First-principles data

TPSS predicts that S_C in Hf2CSn MAX phase (1 of 8 replaced) (remark: doubtful) has a DOS within ~0.4 eV of E_F of 0.321 states/eV per atom.

PBE gives V_C× (4-fold site) in Ga4C in R-3m (30-atom simulation cell) a DOS within ~0.4 eV of E_F of 0.267 states/eV per atom.

vdW-DF-cx gives a neutral Ge vacancy in Si3CGe2 in I-4m2 (30-atom cell) (remark: doubtful) a DOS within ~0.4 eV of E_F of 0.065 states/eV per atom.

LDA gives Nb_Zr (site 1 of 2) in Mg3Zr3Tl2 in Amm2 (dopant: Nb, 16.7%) a DOS within ~0.4 eV of E_F of 0.669 states/eV per atom.

PBE gives Ta_Nb (site 1 of 3) in WNb3 in Pmmm (-0.8% biaxial strain in the (100) plane (cubic {110}), 4.17% Ta substitution) a DOS within ~0.4 eV of E_F of 0.960 states/eV per atom.

PBEsol predicts that a vanadium atom occupying a Mn lattice site in Heusler MnCo2Ge (dopant: V, 25%) has a DOS within ~0.4 eV of E_F of 0.517 states/eV per atom, a spin polarization P close to the Fermi level of 42.96 %, a total spin magnetic moment of the cell of 18 μ_B and a highest spin moment of any atom of 3.012 μ_B.

rSCAN predicts that ZrTi2N3 in P-3m1 has a DOS within ~0.4 eV of E_F of 0.362 states/eV per atom.

r²SCAN gives Pt8GeSi7 in Pm a DOS within ~0.4 eV of E_F of 0.233 states/eV per atom.

PBE predicts that In_Cu in cupric oxide in P42/mmc (1 of 16 replaced) has a DOS within ~0.4 eV of E_F of 0.560 states/eV per atom.

RPBE gives Ti4CN3 in P-3m1 a DOS within ~0.4 eV of E_F of 0.289 states/eV per atom.

PBE gives Si_As (next to 6 Ca and 3 Hg) in Ca3Hg3As2P in P3 (1 of 6 replaced) a DOS within ~0.4 eV of E_F of 0.346 states/eV per atom.

PBEsol+U predicts that infinite-layer CaCuO2 has a DOS within ~0.4 eV of E_F of 0.167 states/eV per atom.

RPBE+SOC predicts that Hf substituting for Ti in a sheet of TiSe2 (25% Hf) (remark: doubtful) has a DOS within ~0.4 eV of E_F of 0.227 states/eV per atom.

PBEsol gives V_Re× (site 2 of 2) in C14 Laves phase ZrRe2 (36-atom simulation cell) a DOS within ~0.4 eV of E_F of 0.933 states/eV per atom.

revPBE predicts that Ge substituting for Si in Ti5Si3 in P63/mcm (1 in 12) has a DOS within ~0.4 eV of E_F of 0.688 states/eV per atom.

PBEsol gives F substituting for C in Hf2TiCN2 in P3m1 (1 in 4) a DOS within ~0.4 eV of E_F of 0.334 states/eV per atom.